Computed values

crystal & space group & system & theory & workfunction [eV] & experiment \\
\hline
SrIr2In2 & I4/mmm & (101)-oriented surface & r2SCAN+rVV10 & 2.99 & - \\
AgSn4Se5 & I4/m & (310)-oriented surface & r2SCAN+rVV10 & 4.58 & - \\
Ti3NbAl2 & P-3m1 & (11-20) surface & r2SCAN+rVV10 & 4.57 & - \\
Ti4VGe3 & I4/mcm & (101)-oriented surface & DFT-r2SCAN & 3.94 & - \\
Li2SrBi2 & P4/nmm & (111) surface & DFT-r2SCAN & 3.58 & - \\
InSb-IV & Cmcm & (001)-oriented surface, another cut of the same face & r2SCAN+rVV10 & 4.64 & InSb (F-43m): work function 4.77 eV (300 K, photoelectric emission) \\
HfNb2C2 & Immm & (001)-oriented surface & DFT-r2SCAN & 2.77 & - \\
Sr3Pt4Cd7 & C2/m & (112) surface & DFT-r2SCAN & 3.47 & - \\
ZrIr & Cmcm & (101)-oriented surface & DFT-r2SCAN & 3.89 & - \\
SmNiSb2 & P4/nmm & (101)-oriented surface, spin polarization neglected & DFT-r2SCAN & 4.49 & - \\
In2Zr5N3 & R-3m & (01-15) surface & DFT-r2SCAN & 3.57 & - \\
BaGe5 & Imma & (001)-oriented surface & DFT-r2SCAN & 2.04 & - \\
CaAg10Zn2 & Fmmm & (110) surface & DFT-r2SCAN & 3.95 & - \\
antiperovskite Er3TlC & - & (110)-oriented surface & DFT-PBEsol & 2.52 & - \\
Pt2AuPb4 & R-3m & (10-17)-oriented surface & DFT-r2SCAN & 4.07 & - \\
TcNi2 & Immm & (012)-oriented surface, spin polarization neglected & DFT-r2SCAN & 5.14 & - \\
ZrFe3Si2 & P6/mmm & (21-31)-oriented surface & DFT-r2SCAN & 4.22 & - \\
CaRh2Si & Pnma & (110) surface & DFT-r2SCAN & 3.66 & - \\
TlAs & C2/m & (401)-oriented surface & DFT-r2SCAN & 3.65 & - \\
ScPt2Si & Cmcm & (130)-oriented surface & DFT-r2SCAN & 4.38 & - \\
MgZrGa2 & P4/mmm & (311)-oriented surface & DFT-r2SCAN & 3.63 & - \\
CrB-type YGe & Cmcm & (010)-oriented surface & DFT-r2SCAN & 2.48 & - \\
cubic ZrAl3 & - & (221)-oriented surface & DFT-r2SCAN & 4.13 & ZrAl3 (phase not stated): work function 3.31 eV (1400 K, approximate) \\
Ca2Pt7InP3 & I-4m2 & (116) surface & DFT-r2SCAN & 4.38 & - \\